DFT results

- Si diffusion along the (21-31) twin boundary in hcp Ru: DFT (PBEsol) (remark: the same calculation in r2SCAN missed its lab check) migration energy of the substitutional silicon–ruthenium vacancy complex along [-12-1-3] 1.49 eV, migration barrier of the pair of substitutional Si and a vacancy on Ru sites (in the plane, perpendicular to [-12-1-3]) 2.04 eV, migration activation energy E<sub>m</sub> of interstitial(cy) Si parallel to [-12-1-3] 1.81 eV, migration barrier of the Si interstitial or interstitialcy (in the plane, perpendicular to [-12-1-3]) 2.27 eV